DFT results

RuCoAg2 (P-3m1)
functional: PBEsol+DMFT
maximum PM-phase persistent d-shell moment: 1.264 Bohr magnetons
max. d-shell μ_inst: 1.813 Bohr magnetons

Sc2CF2 (R-3m)
functional: r²SCAN+D3(BJ)
remark: doubtful
orientationally averaged effective hole mass (harmonic average): 1.071 mₑ